Computed values

Crystal & Space group & System & Functional & Remark & Result \\
\hline
orthorhombic Ho$_{2}$Ni$_{2}$Pb & #65 & - & r²SCAN & - & resistivity rise at 300 K 0.35 % per K; resistivity at 77 K 4.8 μΩ cm; resistivity of 8nm wire along best of three axes at 300 K 23 μΩ cm; current weighted mean free path at 300 K 5.8 nm; Drude lifetime at 300 K 9.3 fs; electronic thermal conductivity by Wiedemann Franz at 300 K 31 W/(m K) \\
Sr2AgCuO4 & P4/mmm & - & r²SCAN + SOC & The undoped crystal's own electrons and holes change the coefficient by 10 μV/K or more up to 10²¹ per cm³ at 300 K, up to 10²¹ at 600 K and up to 10²¹ at 900 K, and the second set's often at heavier doping and lower temperature too. Those values hang on the overlap, and on giving electrons and holes the same relaxation time. r2SCAN can close a real gap. HSE06 gives these bands no gap & undoped conductivity over relaxation time (a, 300 K) 300 ×10¹⁸ per Ω m s; undoped conductivity over relaxation time (a, 600 K) 300 ×10¹⁸ per Ω m s; undoped conductivity over relaxation time (a, 900 K) 300 ×10¹⁸ per Ω m s; undoped conductivity over relaxation time (c, 300 K) 8.8 ×10¹⁸ per Ω m s; undoped conductivity over relaxation time (c, 600 K) 8.4 ×10¹⁸ per Ω m s; undoped conductivity over relaxation time (c, 900 K) 8.0 ×10¹⁸ per Ω m s \\
tetragonal Ba$_{2}$SeF$_{2}$ & #139 & - & r²SCAN+rVV10 & - & rms displacement along one axis at 298 K (Ba) 0.100 Å; rms displacement along one axis at 298 K (Se) 0.109 Å; rms displacement along one axis at 298 K (F) 0.113 Å \\
Hg2SnSiAs4 & I-4 & at 600 K & r²SCAN+rVV10 & - & median free path (heat carriers) 4.4 nm; median speed (heat carriers) 1.5 km/s; median lifetime (heat carriers) 3.0 ps \\